Compound & Space group & Case & Method & Remark & Result \\
\hline
Sc$_6$Bi$_3$Te$_2$S & C2/m & - & TM & - & DOS near E$_F$ (about ±0.4 eV) 0.532 states/eV per atom \\
Pd$_6$TeS$_5$ & R32 & - & r²SCAN & - & average volume per atom 17.2 Å3/atom \\
BaLaAu$_2$Zn$_2$ & P-3m1 & - & optPBE-vdW & - & DOS near E$_F$ (about ±0.4 eV) 0.729 states/eV per atom \\
InAl$_2$Sb$_3$(010) surface & Cc & film thickness 13.3 Å & r2SCAN+D3(BJ) & - & EA 3.95 eV \\
Ti$_2$Ni$_3$Si$_4$ & Cmce & - & r²SCAN & - & ΔH$_f$ -0.71 eV atom⁻¹ \\
Mg2PdH4 & I4/mmm & - & r²SCAN & - & DOS near E$_F$ (about ±0.4 eV) 0.095 states/eV per atom \\
SrAuP(11-20) surface & P-6m2 & film thickness 4.3 Å & HSE06 & - & VBM depth below vacuum 3.30 eV \\
SrCuTaS$_4$ & P2$_1$/m & - & r²SCAN & doubtful & hole effective mass (harmonic mean over directions) 2.432 mₑ \\
Cs$_2$MgBr$_4$ & I4/mmm & - & r²SCAN & - & hole effective mass (harmonic mean over directions) 1.246 mₑ \\
SnGe2 & I41/amd & - & PBEsol & - & DOS near E$_F$ (about ±0.4 eV) 0.100 states/eV per atom \\
YPb$_2$SbO$_6$ & C2/m & neutral yttrium antisite on the antimony site, 40-atom cell, chemical potentials of the pure elements & r2SCAN+rVV10 & - & E$_f$ -1.17 eV \\
TiSn2PtSe8 & P2/m & - & LDA & - & DOS near E$_F$ (about ±0.4 eV) 0.337 states/eV per atom \\
Hf5C4N & C2/m & (100) surface, 18.7 Å film & PBEsol & - & WF 4.07 eV \\
Zr$_2$N$_2$Te(11-20) surface & P6$_3$/mmc & film thickness 3.7 Å & HSE06 & - & EA 4.35 eV \\
BaGa$_2$Ge$_2$ & Cmcm & neutral native germanium interstitial, supercell of 30 atoms & HSE06 & - & DOS near E$_F$ (about ±0.4 eV) 0.168 states/eV per atom \\
TiNiAl$_5$ & R3m & silicon replacing aluminum (site 5 of 5), 1 out of 20 & PET-MAD-S 1.6 (machine-learned potential) & - & energy of substitution 0.14 eV \\